{"formula": "W2InLiO8", "sg": "No. 15", "case": "N-on-O substitution (NO) (site 4 of 4), 1 in every 32 substituted", "xc": "PBEsol", "net spin magnetization integrated over the cell [μB]": 1, "largest local magnetic moment (spin contribution) [μB]": 0.569}
{"formula": "NiPd3S4", "sg": "No. 84", "case": "neutral missing Ni atom (VNi), 32-site supercell", "xc": "optPBE-vdW", "remark": "doubtful", "net spin magnetization integrated over the cell [μB]": 0.348, "largest local magnetic moment (spin contribution) [μB]": 0.031}
{"formula": "D03 GaFe3", "case": "Hg-on-Ga substitution (HgGa), 25% Hg doping", "xc": "LDA (VWN)", "net spin magnetization integrated over the cell [μB]": 24.11, "largest local magnetic moment (spin contribution) [μB]": 2.455}
{"formula": "wolframite-type ScTaO4", "sg": "P2/c", "case": "Te substituting for Sc, 1 in 8", "xc": "TM", "net spin magnetization integrated over the cell [μB]": 1, "largest local magnetic moment (spin contribution) [μB]": 0.418}
{"formula": "γ-Sr2GeSe4", "case": "As-on-Se substitution (AsSe) (3-fold site), 1 in every 16 substituted", "xc": "PBEsol", "net spin magnetization integrated over the cell [μB]": 1, "largest local magnetic moment (spin contribution) [μB]": 0.348}
{"formula": "InGa3Al3N7", "sg": "R3m", "case": "neutral Ga vacancy (site 1 of 3), 42-atom cell", "xc": "PBEsol", "remark": "doubtful: the moment doesn't fit the electron count, so bands are partly filled on this k-mesh", "net spin magnetization integrated over the cell [μB]": 2.817, "largest local magnetic moment (spin contribution) [μB]": 0.520}
{"formula": "Cd3Mg3Se4Te2", "sg": "No. 1", "case": "neutral missing Cd atom (VCd) (site 2 of 3), 24-site supercell", "xc": "vdW-DF2", "remark": "doubtful: the moment doesn't fit the electron count, so bands are partly filled on this k-mesh", "net spin magnetization integrated over the cell [μB]": 1.229, "largest local magnetic moment (spin contribution) [μB]": 0.293}
{"formula": "ordered Mg0.5Zn0.5Se", "sg": "No. 156", "case": "P-on-Se substitution (PSe) (next to 1 Mg and 3 Zn), 1 in every 18 substituted", "xc": "r2SCAN", "remark": "doubtful", "net spin magnetization integrated over the cell [μB]": 0.312, "largest local magnetic moment (spin contribution) [μB]": 0.056}
{"formula": "ZnCdMg4O6", "sg": "No. 12", "case": "neutral missing Zn atom (VZn), 48-site supercell", "xc": "r2SCAN+D4", "net spin magnetization integrated over the cell [μB]": 2, "largest local magnetic moment (spin contribution) [μB]": 0.178}
{"formula": "Cu2BaO4", "sg": "No. 88", "case": "Cl-on-O substitution (ClO), 1 in every 16 substituted", "xc": "PBEsol+U", "net spin magnetization integrated over the cell [μB]": 1, "largest local magnetic moment (spin contribution) [μB]": 0.480}
{"formula": "2H-YCuO2", "sg": "P63/mmc", "case": "Pb substituting for Cu, 1 in 8", "xc": "PBEsol", "remark": "doubtful: the moment doesn't fit the electron count, so bands are partly filled on this k-mesh", "net spin magnetization integrated over the cell [μB]": 0.735, "largest local magnetic moment (spin contribution) [μB]": 0.165}
{"formula": "stannite SnHgCu2Te4", "case": "Co-on-Sn substitution (CoSn), 1 in every 4 substituted", "xc": "r2SCAN+rVV10", "remark": "doubtful: the moment doesn't fit the electron count, so bands are partly filled on this k-mesh", "net spin magnetization integrated over the cell [μB]": 1.864, "largest local magnetic moment (spin contribution) [μB]": 2.119}
{"formula": "TiBaO3", "sg": "No. 38", "case": "Ru-on-Ti substitution (RuTi), 1 in every 6 substituted", "xc": "LDA", "net spin magnetization integrated over the cell [μB]": 1.999, "largest local magnetic moment (spin contribution) [μB]": 1.253}
{"formula": "fergusonite TaLuO4", "sg": "No. 15", "case": "Hf-on-Lu substitution (HfLu), 1 in every 4 substituted", "xc": "PBEsol+SOC", "net spin magnetization integrated over the cell [μB]": 0.940, "largest local magnetic moment (spin contribution) [μB]": 0.489, "maximum magnitude of the site-projected orbital moment [μB]": 0.035}
{"formula": "wurtzite BeO", "sg": "P63mc", "case": "Ge substituting for O, 1 in 24", "xc": "r2SCAN", "net spin magnetization integrated over the cell [μB]": 1.999}
{"formula": "kesterite ZnCu2GeS4", "case": "Pd-on-Zn substitution (PdZn), 1 in every 5 substituted", "xc": "r2SCAN", "net spin magnetization integrated over the cell [μB]": 1.999, "largest local magnetic moment (spin contribution) [μB]": 0.629}
{"formula": "Au2K3CsSb2", "sg": "No. 6", "case": "neutral missing Cs atom (VCs), 32-site supercell", "xc": "r2SCAN", "net spin magnetization integrated over the cell [μB]": 0.992, "largest local magnetic moment (spin contribution) [μB]": 0.079}
{"formula": "OsLi4H6", "sg": "No. 167", "case": "Re-on-Os substitution (ReOs), 1 in every 4 substituted", "xc": "PBEsol", "net spin magnetization integrated over the cell [μB]": 1, "largest local magnetic moment (spin contribution) [μB]": 0.376}
{"formula": "chalcopyrite GaCuTe2", "case": "Zr-on-Ga substitution (ZrGa), 1 in every 8 substituted", "xc": "PBEsol", "net spin magnetization integrated over the cell [μB]": 0.927, "largest local magnetic moment (spin contribution) [μB]": 0.443}
{"formula": "AlGaBN3", "sg": "No. 9", "case": "neutral missing Al atom (VAl), 36-site supercell", "xc": "r2SCAN+rVV10", "net spin magnetization integrated over the cell [μB]": 3, "largest local magnetic moment (spin contribution) [μB]": 0.542}
{"formula": "Cu2U2As3O", "sg": "No. 129", "case": "La-on-U substitution (LaU) (12-fold site), 12.5% La doping", "xc": "HSE06", "net spin magnetization integrated over the cell [μB]": 14.35, "largest local magnetic moment (spin contribution) [μB]": 1.976}
{"formula": "ZrBr2I2", "sg": "No. 2", "case": "neutral Cu interstitial (Cu_i), 30-site supercell", "xc": "rVV10", "remark": "doubtful: it relaxed to a cell whose proportions differ from the given one's by over 8%", "net spin magnetization integrated over the cell [μB]": 1, "largest local magnetic moment (spin contribution) [μB]": 0.260}
{"formula": "Y2O2BrI", "sg": "No. 99", "case": "neutral missing Br atom (VBr), 48-site supercell", "xc": "rVV10", "net spin magnetization integrated over the cell [μB]": 1, "largest local magnetic moment (spin contribution) [μB]": 0.027}
{"formula": "Al2Bi2BaO7", "sg": "No. 155", "case": "Cd-on-Al substitution (CdAl), 25% Cd doping", "xc": "r2SCAN+D3(BJ)-ATM", "net spin magnetization integrated over the cell [μB]": 1, "largest local magnetic moment (spin contribution) [μB]": 0.362}